Simulation summary

Compound & Symmetry & Case & Theory & Result \\
\hline
Ba$_2$SrO$_3$ & Immm & K$_{Ba}$, in the growth regime where the defect forms most readily & r2SCAN with HSE06 band edges & formation energy with Fermi level at valence band top (charge 0) 0.71 eV \\
orthorhombic MgSnN$_2$ & - & N$_{Sn}$, in equilibrium with the competing phases the host would decompose into & r2SCAN with HSE06 band edges & formation energy with Fermi level at valence band top (charge +2) 4.19 eV \\